crystal, symmetry, functional, mean radius of the first coordination shell around the iodine site [Å]
CuIrI6, C2/m, rev-vdW-DF2, 2.655
CsTaI6, C2/m, HSE06, 2.746
ClI, "P21/c, monoclinic", r2SCAN+D3(BJ), 2.594
C7H4I2Se, P21/m, r2SCAN+D3(BJ), 2.116
C3H3IN2O3, "P21/m, monoclinic", HSE06+D3, 2.039
BiCrI6, "C2, monoclinic", r2SCAN+rVV10, 2.757
C6H3I3, "C2/c, monoclinic", HSE06+D3, 2.081
BrCsI6, "C2/m, monoclinic", PBEsol, 2.771